First-principles data

B1WC run on InN2Sc (space group P4/nmm, #129) finished: computed VBM–CBM gap = 1.5 eV